Compound; Space group; Method; Result
Y2PdPt; Pmc21; r²SCAN; "ε″ (interband, 0.5 eV) 43; ε″ (interband, 0.75 eV) 46; ε″ (interband, 1 eV) 38; ε″ (interband, 1.25 eV) 25; ε″ (interband, 1.5 eV) 17; ε″ (interband, 2 eV) 14"
CaZrCo4P4; P4/mmm; r²SCAN; "ε″ (interband, 0.5 eV) 38; ε″ (interband, 0.75 eV) 30; ε″ (interband, 1 eV) 27; ε″ (interband, 1.25 eV) 22; ε″ (interband, 1.5 eV) 20; ε″ (interband, 2 eV) 16"
Pd4Pt4Ga; I4/mmm; r²SCAN; "ε″ (interband, 0.5 eV) 129; ε″ (interband, 0.75 eV) 72; ε″ (interband, 1 eV) 50; ε″ (interband, 1.25 eV) 35; ε″ (interband, 1.5 eV) 26; ε″ (interband, 2 eV) 17"
Ti3Ni7As4; C2/m; r²SCAN; "ε″ (interband, 0.5 eV) 55; ε″ (interband, 0.75 eV) 43; ε″ (interband, 1 eV) 34; ε″ (interband, 1.25 eV) 29; ε″ (interband, 1.5 eV) 27; ε″ (interband, 2 eV) 24"
ErCuGe; P63mc; r²SCAN; "ε″ (interband, 3 eV) 9.8; ε″ (interband, 5 eV) 12"
Au3ZnGa2; Pmmn; r²SCAN; "ε″ (interband, 3 eV) 15; ε″ (interband, 5 eV) 4.4"
Pu(BH4)2; R-3m; r²SCAN; "ε″ (interband, 3 eV) 0.80; ε″ (interband, 5 eV) 0.66"
Zr2Pd3Ga4; Cmce; r²SCAN; "ε″ (interband, 0.5 eV) 88; ε″ (interband, 0.75 eV) 55; ε″ (interband, 1 eV) 43; ε″ (interband, 1.25 eV) 32; ε″ (interband, 1.5 eV) 22; ε″ (interband, 2 eV) 16"